DFT results

formula  system  method  remark  binding energy of the Mo 3d5/2 photoemission line (zero at the Fermi level, calibrated using one measured line) [eV]  molybdenum 3d5/2 core-electron binding energy shift (ΔCEBE) from the same level in the substrate [eV]
bare Mo(110)  surface Mo atom (bonded to 10 Mo, and to Ru of the adsorbate; 0.1 Å above the adsorbate-free surface's top heavy atom; one of 3 alike) beside intact adsorbed Ru(EtCp)2, coverage 0.89 per nm²  RPBE ΔSCF on r2SCAN+rVV10 geometries  its lab check passed, but had no case like this; partly dissociated, with a bond stretched by over 18%  227.72  -0.17